Computed values

Formula & Case & Functional & Remark & Bond length Ru-H [Å] & Shortest bond length Ru-Ru [Å] & Longest bond length Ru-Ru [Å] \\
\hline
Ru(0001)-(2×2) with 0.25 ML of O in hcp sites & surface Ru atom (bonded to H and 9 Ru; 1.2 Å below the adsorbate-free surface's top heavy atom) beside intact adsorbed SiH2(NHtBu)2, adsorbate coverage of 0.57 per nm² & r2SCAN+rVV10 & at best metastable, as a reacted form is lower & 1.75 & 2.58 & 2.73 \\